Calculated properties

| Formula | Symmetry | Functional | Calculated energy band gap [eV] |
|---|---|---|---|
| RaBaPt | F-43m, #216 | r2SCAN+rVV10 | 0.00 |